1. α-BeO, (11-20)-plane biaxial strain: +0.75%: SCAN calculated smallest direct gap 8.473 eV [observed: unstrained BeO (P63mc): band gap 10.6 eV]
2. Sc2In2Y3N7 in R3m: HSE06 hybrid DFT calculated smallest direct gap 2.399 eV, hole mass (harmonic mean over directions) 0.599 m_e